At the rev-vdW-DF2 level, the band of the O-H stretch of OH bonded to two Al (the lower in wavenumber of 2 such; one mode per cell) at the reacting site before the step O-H* + SiPh(OMe)3 → O-SiPh(OMe)2* + MeOH on hydroxylated α-Al2O3(0001) surface with 15.3 bridging OH groups per nm² (1.4 nm² cell) (remark: not checked against measurements) shows an infrared intensity (per cell, field normal to the surface) of 6.2 km/mol.